Q: What does optB88-vdW//rev-vdW-DF2 give for the reaction SiHCH2CHCH2* → CH2CHCH2* + SiH* on Si-terminated NiSi2(111) (remark: the same calculation in rev-vdW-DF2 missed its lab check; no saddle, as the path falls straight to the products)?
A: The energy barrier of the proposed pathway from the adsorbed reactant is 0.61 eV.